First-principles data

[PBEsol] monoclinic Pd₂Au₃In₂Si₃ [P2/m, no. 10]: length of lattice vector a = 6.287 Å, unit-cell parameter b = 2.872 Å, c-axis lattice parameter = 9.920 Å, mass per unit volume = 10.58 g/cm^3, nearest-neighbor distance averaged over all atoms = 2.569 Å, ∠(a, c) of the conventional cell = 101.6 degrees
[PBE+D3(BJ)] monoclinic KInH₂O₂ [Pm, no. 6] (remark: doubtful: the gap is so narrow that the bands may be crossed or inverted): calculated band gap = 0.05 eV